At the r2SCAN+SOC level, FeNi12As3 (P4/mmm) shows an orbital contribution to the Fe magnetic moment with spins oriented along the c axis of 0.051 Bohr magnetons and a Fe orbital magnetic moment (spin quantization axis along a) of 0.049 Bohr magnetons.

At the r2SCAN+rVV10 level, the 197Au Mössbauer spectrum of Cs5AuPoO2 (P4/mmm) shows a QS(Au) of -6.52 mm/s, a V_zz at the Au nucleus of -61.4 ×10²¹ V/m² and an Au-site field-gradient asymmetry parameter of 0.00.

According to r2SCAN+U+rVV10, MoS2Cl3 (P2_1/c) has an average partial charge on molybdenum by Bader partitioning of 1.77 e, an average partial charge on sulfur by Bader partitioning of -0.10 e and an average partial charge on chlorine by Bader partitioning of -0.52 e.

At the r2SCAN+rVV10 shifted to the HSE06 gap level, double perovskite AuAgCs2Cl6 (I4/mmm) shows a n(589 nm) of 1.63.

According to r2SCAN with HSE06 band edges, Al incorporated on the Ge sublattice in scheelite zirconium germanate (in the growth that favours it most) has a defect formation energy at the valence band maximum (q = 0) of 1.95 eV and a defect formation energy at the valence band maximum (q = -1) of 2.99 eV.

According to DFT (r2SCAN), Mn2AlO6 (P-31m) has a Curie temperature of 180 K, a magnetic ordering temperature in the mean-field approximation of 219 K, a Curie–Weiss temperature of 219 K, an energy width of the spin-wave spectrum of 75 meV, a quadratic spin-wave dispersion coefficient of 232 meV Å² and an exchange stiffness parameter of 5.7 pJ/m.

According to r2SCAN with HSE06 band edges, O on N's site in Hf2ON2 (I4/mmm) (in the growth that favours it most) (remark: further charges may be stable) has a defect formation energy at the valence band maximum (q = +1) of -1.49 eV and a defect formation energy at the valence band maximum (q = 0) of 1.50 eV.

According to r2SCAN+SOC, NiPt (Pmmn) has an orbital contribution to the Ni magnetic moment with spins oriented along the c axis of 0.036 Bohr magnetons, an orbital contribution to the Pt magnetic moment with spins oriented along the c axis of 0.096 Bohr magnetons, a Ni orbital magnetic moment (spin quantization axis along a) of -0.005 Bohr magnetons and a Pt orbital magnetic moment (spin quantization axis along a) of 0.128 Bohr magnetons.